1. tetragonal Ba4Hf3O10 [I4/mmm]: r2SCAN electron mass (in the ab plane) 0.54 m_e, electron mass (along c) 2.6 m_e
2. orthorhombic Cd2UWO8 [Cmmm]: r2SCAN electron mass (along b) 23 m_e, electron mass (along a) 41 m_e
3. monoclinic Sr8V6O19 [C2]: r²SCAN+U electron mass (along [10−1]) 3.4 m_e, electron mass (along [101]) 12 m_e
4. triclinic TlMo(AsO4)2 [P-1]: r²SCAN+U electron mass (at 5° from b) 1.7 m_e, electron mass (at 10° from the normal to the bc plane) 5.4 m_e, electron mass (at 3° from the normal to the ab plane) 22 m_e
5. tetragonal Be2SnGeP4 [I-4]: r2SCAN electron mass (in the ab plane) 0.31 m_e, electron mass (along c) 1.1 m_e
6. trigonal Ac3Ga5SnO14 [P321]: r2SCAN electron mass (in the ab plane) 0.36 m_e, electron mass (along c) 0.35 m_e
7. rhombohedral ordered GeTe0.5Se0.5 [R-3m]: r2SCAN electron mass (in the ab plane) 0.12 m_e, electron mass (along c) 0.22 m_e
8. LaCeTaN4 [Cmcm]: r2SCAN electron mass (along a) 0.24 m_e, electron mass (along c) 0.25 m_e
9. orthorhombic Ba3BiO3Cl3 [Pnma]: r²SCAN+rVV10 electron mass (along a) 2.7 m_e, electron mass (along b) 19 m_e, electron mass (along c) 27 m_e
10. orthorhombic Cs2NiAs2 [Cmcm]: r²SCAN+rVV10 electron mass (along a) 0.58 m_e, electron mass (along c) 0.83 m_e, electron mass (along b) 0.99 m_e
11. Li4MnFe3O8 [C2/m]: r²SCAN+U electron mass (at 21° from the normal to the ab plane) 1.6 m_e, electron mass (along b) 3.2 m_e
12. monoclinic Tl2Ag2NpS4 [C2/m]: r2SCAN electron mass (at 16° from the normal to the bc plane) 2.8 m_e, electron mass (along b) 3.1 m_e, electron mass (at 16° from c) 10 m_e